A neutral C_{i} center in uranium diboride [P6/mmm, hexagonal] (36-atom cell) was studied in PBEsol, where its DOS within ~0.4 eV of EF equals 0.968 states/eV per atom.

A (001) slab of V2Pd5 [C2/c, monoclinic] (10.5 Å film) was studied in HISS (remark: doubtful), where its WF equals 4.33 eV.

Within r2SCAN+SOC, a (10-10) slab of Sr3RhIn3Sn2 [P-62m, hexagonal] (20.0 Å film) (remark: doubtful) is found to have a DOS within ~0.2 eV of EF of 0.619 states/eV per atom.

Within HSE06, a Ti_{Al} center (site 2 of 3) in aluminum tetraoxycarbide [Cmc2_1, orthorhombic] (1 in 24) is found to have a theoretical largest spacing between adjacent energy levels near the Fermi level of 2.392 eV, a theoretical HOMO-LUMO gap of 2.327 eV, a net spin magnetization integrated over the cell of 1 Bohr magnetons and a maximum local spin moment of 0.745 Bohr magnetons.

A neutral N vacancy (next to 1 Al) in InAlNSb [P3m1] (32-atom cell, from the pure elements) was studied in PBEsol, where its formation enthalpy equals 0.90 eV.

Within r²SCAN, ordered Mg0.5Zn1.5AgF5 [Cm, monoclinic] (remark: doubtful) is found to have a hole conductivity effective mass (directional harmonic mean) of 4.193 m0.

The (010) surface of Ga6P5Sb [Cm] (17.6 Å film) was studied in LDA, where its ionisation energy equals 4.91 eV.

Within r2SCAN+rVV10, Nb3Mo2Co [P4/mmm, tetragonal] is found to have a DOS within ~0.4 eV of EF of 0.846 states/eV per atom.

Within r²SCAN, a (001) slab of Au3Ag4 [C2/m, monoclinic] (12.5 Å film) is found to have a theoretical VBM–CBM gap of 0.00 eV.

A (11-20) slab of LiNbO3-type magnesium metastannate (7.9 Å film) was studied in HSE06, where its surface energy γ equals 1.66 J/m^2.

Within PBEsol, a neutral V_{Sc} center in ScInGaN3 [Cc, monoclinic] (36-atom cell, from the pure elements) is found to have a formation enthalpy of 9.79 eV.

Within HSE06, a (11-20) slab of sodium peroxide [P6_3/mmc, hexagonal] (3.7 Å film) is found to have a surface energy γ of 0.58 J/m^2.

Within PET-OMat-S (machine-learned potential), V2W [Fd-3m] is found to have an E_form of -0.05 eV atom⁻¹.

An Au_{Pb} center in lead diselenide [I4/mcm, tetragonal] (1 in 8) was studied in PET-OMat-S (machine-learned potential), where its substitutional energy equals 1.69 eV.

A Pb_{Ga} center in CrGaF4 [C2/c, monoclinic] (1 in 6) was studied in r²SCAN, where its lattice parameter a equals 12.53 Å, its unit-cell edge length b equals 4.916 Å, its lattice parameter c equals 5.471 Å, its mean dopant-site bond length (CN = 4) equals 2.440 Å and its lattice volume change on a per-atom basis equals 0.692 %.

CaMg5Ga2 [C2/m, monoclinic] was studied in HSE06, where its DOS within ~0.4 eV of EF equals 0.315 states/eV per atom.

Within PBEsol+D3(BJ), Cu4Zn4Al [I4/mmm] is found to have a DOS within ~0.2 eV of EF of 0.224 states/eV per atom.

A (0001) slab of Y2Pd6B [R-3m, rhombohedral] (4.6 Å film) was studied in r²SCAN, where its nearest-neighbor distance averaged over all atoms equals 2.296 Å, its film thickness measured between the outermost atomic centers equals 2.362 Å and its minimum nearest-neighbour distance equals 2.131 Å.

Within r²SCAN, a Pd_{Zn} center in zinc tungstate [P2/c, monoclinic] (1 in 4) is found to have a net spin magnetization integrated over the cell of 2 Bohr magnetons and a maximum local spin moment of 1.320 Bohr magnetons.

P substituting for O in Zr4C3O [Cmmm] (1 in 4) was studied in r²SCAN, where its substitutional energy equals 4.27 eV.

A (010) slab of TiNi2CuAl2 [Amm2, orthorhombic] (6.3 Å film) was studied in HSE06, where its WF equals 4.53 eV.

Within SG4, a (101) slab of Y3CuZn2 [P4/mmm, tetragonal] (13.2 Å film) (remark: doubtful: it includes the strain energy of another functional's geometry) is found to have a surface energy γ of 1.45 J/m^2.

Within PBEsol, Pt substituting for Ir in RuIr [I41/amd] (1 in 16) is found to have a DOS within ~0.4 eV of EF of 0.944 states/eV per atom.

Within PBEsol, ScZrZn2 [Fm-3m, cubic] is found to have a DOS within ~0.4 eV of EF of 0.834 states/eV per atom.